Computed values

Task: estimate the r2SCAN result for monoclinic GaO₄Ru (P2₁/c, No. 14) (calculated at 300 K).
Answer: Λ_median of heat-carrying phonons 55 nm, median group velocity of heat-carrying phonons 3.9 km s⁻¹ and κ-weighted median phonon relaxation time 12 ps

Task: estimate the r2SCAN result for orthorhombic InMgS₄Sc (Imma, No. 74) (calculated at 300 K).
Answer: Λ_median of heat-carrying phonons 140 nm, median group velocity of heat-carrying phonons 3.1 km s⁻¹ and κ-weighted median phonon relaxation time 39 ps

Task: estimate the r2SCAN result for La3ScO6 (R-3) (at 300 K).
Answer: Λ_median of heat-carrying phonons 68 nm, median group velocity of heat-carrying phonons 2.6 km s⁻¹ and κ-weighted median phonon relaxation time 21 ps

Q: What does r2SCAN+rVV10 give for tetragonal BaS₂Sr (P4/nmm, No. 129) (calculated at 600 K)?
A: The Λ_median of heat-carrying phonons is 21 nm, the median group velocity of heat-carrying phonons is 2.2 km s⁻¹ and the κ-weighted median phonon relaxation time is 9.3 ps.

Task: estimate the r2SCAN+rVV10 result for monoclinic CdCu₂SSnTe₃ (Cm, No. 8) (calculated at 300 K).
Answer: Λ_median of heat-carrying phonons 92 nm, median group velocity of heat-carrying phonons 1.8 km s⁻¹ and κ-weighted median phonon relaxation time 49 ps

Q: What does r2SCAN give for orthorhombic LiNOSi (Pca2₁, No. 29) (calculated at 600 K)?
A: The Λ_median of heat-carrying phonons is 23 nm, the median group velocity of heat-carrying phonons is 5.0 km s⁻¹ and the κ-weighted median phonon relaxation time is 4.2 ps.

Task: estimate the r2SCAN+U result for tetragonal Co₂F₆Fe (P4₂/mnm, No. 136) (calculated at 300 K).
Answer: Λ_median of heat-carrying phonons 18 nm, median group velocity of heat-carrying phonons 2.9 km s⁻¹ and κ-weighted median phonon relaxation time 5.1 ps

Task: estimate the r2SCAN result for monoclinic titanium pyroarsenate (P2₁/c, No. 14) (calculated at 600 K).
Answer: Λ_median of heat-carrying phonons 4.9 nm, median group velocity of heat-carrying phonons 2.5 km s⁻¹ and κ-weighted median phonon relaxation time 2.1 ps

Q: What does r2SCAN give for monoclinic CuP₃Si₂ (Cc, No. 9) (calculated at 600 K)?
A: The Λ_median of heat-carrying phonons is 200 nm, the median group velocity of heat-carrying phonons is 4.1 km s⁻¹ and the κ-weighted median phonon relaxation time is 42 ps.

Q: What does r2SCAN give for orthorhombic PSTb (Pnma, No. 62) (calculated at 600 K)?
A: The Λ_median of heat-carrying phonons is 15 nm, the median group velocity of heat-carrying phonons is 2.5 km s⁻¹ and the κ-weighted median phonon relaxation time is 6.1 ps.

Q: What does r2SCAN give for Mg2ZnSeS2 (Cmc21) (at 600 K)?
A: The Λ_median of heat-carrying phonons is 56 nm, the median group velocity of heat-carrying phonons is 2.5 km s⁻¹ and the κ-weighted median phonon relaxation time is 22 ps.

Q: What does r2SCAN give for rhombohedral magnesium fluosilicate (R-3, No. 148) (calculated at 300 K)?
A: The Λ_median of heat-carrying phonons is 29 nm, the median group velocity of heat-carrying phonons is 3.2 km s⁻¹ and the κ-weighted median phonon relaxation time is 7.7 ps.

Q: What does r2SCAN give for gamma-manganese monoselenide (calculated at 300 K)?
A: The Λ_median of heat-carrying phonons is 93 nm, the median group velocity of heat-carrying phonons is 1.8 km s⁻¹ and the κ-weighted median phonon relaxation time is 51 ps.

Q: What does r2SCAN+rVV10 give for In4Te3 (Pnnm) (at 300 K)?
A: The Λ_median of heat-carrying phonons is 29 nm, the median group velocity of heat-carrying phonons is 1.4 km s⁻¹ and the κ-weighted median phonon relaxation time is 18 ps.

Task: estimate the r2SCAN result for LaPtSbO6 (P312) (at 600 K).
Answer: Λ_median of heat-carrying phonons 16 nm, median group velocity of heat-carrying phonons 2.6 km s⁻¹ and κ-weighted median phonon relaxation time 6.5 ps

Q: What does r2SCAN give for La2B4O9 (P-1) (at 600 K)?
A: The Λ_median of heat-carrying phonons is 26 nm, the median group velocity of heat-carrying phonons is 3.6 km s⁻¹ and the κ-weighted median phonon relaxation time is 6.0 ps.

Task: estimate the r2SCAN result for orthorhombic Al₂GeLa₂S₈ (Cmc2₁, No. 36) (calculated at 600 K).
Answer: Λ_median of heat-carrying phonons 23 nm, median group velocity of heat-carrying phonons 2.4 km s⁻¹ and κ-weighted median phonon relaxation time 7.0 ps

Task: estimate the r2SCAN+rVV10 result for monoclinic Mn₂Te₆Ti (C2/m, No. 12) (calculated at 300 K).
Answer: Λ_median of heat-carrying phonons 31 nm, median group velocity of heat-carrying phonons 1.5 km s⁻¹ and κ-weighted median phonon relaxation time 19 ps

Task: estimate the r2SCAN result for grossite monocalcium dialuminate (calculated at 300 K).
Answer: Λ_median of heat-carrying phonons 41 nm, median group velocity of heat-carrying phonons 3.7 km s⁻¹ and κ-weighted median phonon relaxation time 9.0 ps

Task: estimate the r2SCAN result for Ti7NbN8 (Fm-3m) (at 600 K).
Answer: Λ_median of heat-carrying phonons 88 nm, median group velocity of heat-carrying phonons 5.1 km s⁻¹ and κ-weighted median phonon relaxation time 16 ps

Q: What does r2SCAN give for 3C-carborundum (calculated at 300 K)?
A: The Λ_median of heat-carrying phonons is 520 nm, the median group velocity of heat-carrying phonons is 7.2 km s⁻¹ and the κ-weighted median phonon relaxation time is 66 ps.

Q: What does r2SCAN give for pyrite-type GeN₂ (Pa-3, No. 205) (calculated at 300 K)?
A: The Λ_median of heat-carrying phonons is 400 nm, the median group velocity of heat-carrying phonons is 6.1 km s⁻¹ and the κ-weighted median phonon relaxation time is 49 ps.

Task: estimate the r2SCAN result for tetragonal As₄BeSi₂Zn (I-4, No. 82) (calculated at 300 K).
Answer: Λ_median of heat-carrying phonons 420 nm, median group velocity of heat-carrying phonons 3.0 km s⁻¹ and κ-weighted median phonon relaxation time 140 ps

Q: What does r2SCAN give for orthorhombic Ca₃H₂Pb (Cmcm, No. 63) (calculated at 600 K)?
A: The Λ_median of heat-carrying phonons is 14 nm, the median group velocity of heat-carrying phonons is 2.1 km s⁻¹ and the κ-weighted median phonon relaxation time is 6.3 ps.

Task: estimate the r2SCAN+rVV10 result for rhombohedral germanium monoarsenide (R3m, No. 160) (calculated at 600 K).
Answer: Λ_median of heat-carrying phonons 67 nm, median group velocity of heat-carrying phonons 2.4 km s⁻¹ and κ-weighted median phonon relaxation time 25 ps

Task: estimate the r2SCAN result for tetragonal copper zinc tin sulphide (P-42c, No. 112) (calculated at 300 K).
Answer: Λ_median of heat-carrying phonons 210 nm, median group velocity of heat-carrying phonons 2.5 km s⁻¹ and κ-weighted median phonon relaxation time 66 ps

Q: What does r2SCAN give for Sr2Al2SiO7 (P21) (at 600 K)?
A: The Λ_median of heat-carrying phonons is 19 nm, the median group velocity of heat-carrying phonons is 3.4 km s⁻¹ and the κ-weighted median phonon relaxation time is 5.9 ps.

Q: What does r2SCAN give for MnGa2SeS3 (P1) (at 600 K)?
A: The Λ_median of heat-carrying phonons is 53 nm, the median group velocity of heat-carrying phonons is 2.5 km s⁻¹ and the κ-weighted median phonon relaxation time is 20 ps.

Q: What does r2SCAN+rVV10 give for orthorhombic CdCeCsSe₃ (Cmcm, No. 63) (calculated at 300 K)?
A: The Λ_median of heat-carrying phonons is 11 nm, the median group velocity of heat-carrying phonons is 1.3 km s⁻¹ and the κ-weighted median phonon relaxation time is 9.4 ps.

Task: estimate the r2SCAN+U result for Fe3Ge2O8 (P21/c) (at 300 K).
Answer: Λ_median of heat-carrying phonons 70 nm, median group velocity of heat-carrying phonons 3.5 km s⁻¹ and κ-weighted median phonon relaxation time 15 ps

Q: What does r2SCAN give for orthorhombic B₅BaF₃O₇ (Cmc2₁, No. 36) (calculated at 300 K)?
A: The Λ_median of heat-carrying phonons is 2.0 nm, the median group velocity of heat-carrying phonons is 2.0 km s⁻¹ and the κ-weighted median phonon relaxation time is 1.0 ps.

Q: What does r2SCAN give for monoclinic INaO₆Sr₂ (P2₁/c, No. 14) (calculated at 300 K)?
A: The Λ_median of heat-carrying phonons is 24 nm, the median group velocity of heat-carrying phonons is 2.8 km s⁻¹ and the κ-weighted median phonon relaxation time is 8.6 ps.